{"formula": "In2Ti5Ta", "sg": "#139", "xc": "optB88-vdW", "electronic DOS in a window of about ±0.4 eV centered on the Fermi energy [states/eV per atom]": 1.328}
{"formula": "RbF2", "sg": "I4/mmm", "case": "Cs substituting for Rb, 1 in 8", "xc": "HSE06", "electronic DOS in a window of about ±0.4 eV centered on the Fermi energy [states/eV per atom]": 0.680}